First-principles data

crystal & case & method & remark & change in adsorption energy from the clean surface (positive if weaker) [eV] \\
\hline
Al(CH3)3 adsorbed on Al/Ni-terminated NiAl(110) precovered with 8.5 CO per nm² & 0.94 nm² cell & optB88-vdW//rev-vdW-DF2 & the same calculation in rev-vdW-DF2 missed its lab check on clean surfaces; it may split as it lands; it binds differently on the clean surface & 0.38 \\
HCOOH on Mo(110) precovered with 1.7 ethylbenzene molecules per nm² & 1.75 nm² cell, PhEt: ethylbenzene & optB88-vdW//rev-vdW-DF2 & the same calculation in rev-vdW-DF2 missed its lab check on clean surfaces; the search may have missed a lower arrangement of the layer; the clean surface's cell may differ in width & -0.04 \\
H2 adsorbed on Ru(0001) precovered with 1.9 dmpd per nm² & 1.59 nm² cell, dmpd: 2,4-dimethylpentadienyl & RPBE//rev-vdW-DF2 & the same calculation in rev-vdW-DF2 missed its lab check on clean surfaces; an adsorbed state may be short-lived; it may split as it lands; the clean surface's cell may differ in width & 0.31 \\
atomic O adsorbed on Rh(211) precovered with 1.7 hfac per nm² & 1.78 nm² cell, hfac: hexafluoroacetylacetonate & optB88-vdW//rev-vdW-DF2 & the same calculation in rev-vdW-DF2 missed its lab check on clean surfaces; the search may have missed a lower arrangement of the layer; the clean surface's cell may differ in width & 0.02 \\